Calculated properties

We ran r²SCAN+rVV10 shifted to the HSE06 gap on Tl3SmY2Se6 [C2/m] (remark: 4f levels left out) and found that its computed absorption onset energy minus bandgap is 1.08 eV, its lowest photon energy with direct absorption coefficient α_dir ≥ 10 μm⁻¹ is 3.45 eV, its α_dir(589 nm) is 0.00 per μm and its ideal PCE at 0.5 μm absorber thickness (direct transitions only) is 4.0 %.